* RbAg2MoBr8 in No. 2: r²SCAN+U+rVV10 4p-projected electron count per Rb site in the occupied bands 6.0, centre of gravity of the occupied Rb 4p states with respect to the Fermi energy -9.70 eV, 4d-projected electron count per Ag site in the occupied bands 9.8, centre of gravity of the occupied Ag 4d states with respect to the Fermi energy -2.86 eV, 4d-projected electron count per Mo site in the occupied bands 4.6, centre of gravity of the occupied Mo 4d states with respect to the Fermi energy -2.92 eV
* Pt7ZnGe2 in No. 139: r2SCAN meta-GGA 4p-projected electron count per Ge site in the occupied bands 2.8, centre of gravity of the occupied Ge 4p states with respect to the Fermi energy -5.16 eV